Computed values

Formula & Symmetry & Functional & Result \\
\hline
double perovskite Sr2GdTaO6 & - & r2SCAN & convex hull distance ΔE_hull 0.0 meV atom⁻¹; cohesive energy per atom 6.68 eV atom⁻¹; crystal density 7.05 g/cc; E_form (SOC) -3.417 eV atom⁻¹ \\
Zr2GaSb & P2_1/m, no. 11 & r2SCAN & electric field gradient (EFG) Vzz at gallium nuclei -6.10 ×10²¹ V/m²; electric field gradient asymmetry η at the gallium nucleus 0.89; Ga NQCC (absolute value) 25.2 MHz; highest-frequency Ga NQR line 14.2 MHz; electric field gradient (EFG) Vzz at antimony nuclei -8.32 ×10²¹ V/m²; electric field gradient asymmetry η at the antimony nucleus 0.42 \\
Ni2AgGa2 & P4/mbm, no. 127 & r2SCAN & real part of the relative permittivity at 633 nm 4.2; ε2 at 633 nm 24 \\
BaZrZn4 & P6/mmm, no. 191 & r2SCAN & Ba 5d projected DOS at the Fermi level (states/eV per Ba atom) 1.04; Zr 4d projected DOS at the Fermi level (states/eV per Zr atom) 1.13; Zn 3d projected DOS at the Fermi level (states/eV per Zn atom) 0.011 \\
LiVI4 & P-1, no. 2 & HSE06 & largest magnitude of the magnetisation integrated over one V-centred atomic sphere 2.00 μ_B \\
La2Pd4AgGe3 & P-4m2, no. 115 & r2SCAN & ε″ (interband, 0.5 eV) 76; ε″ (interband, 0.75 eV) 45; ε″ (interband, 1 eV) 23; ε″ (interband, 1.25 eV) 19; ε″ (interband, 1.5 eV) 15; ε″ (interband, 2 eV) 12 \\
MgTi2Pd9 & P4/mmm & r2SCAN & reflectance at 450 nm 62 %; reflectance at 550 nm 63 %; reflectance at 633 nm 68 %; reflectance at 650 nm 67 % \\
La3SnSi & Cmmm, no. 65 & r2SCAN & Si–Si nearest-neighbor distance 2.45 angstrom; Sn–Sn nearest-neighbor distance 3.03 angstrom; minimum lanthanum–silicon bond distance d_min 3.23 angstrom; minimum lanthanum–tin bond distance d_min 3.23 angstrom \\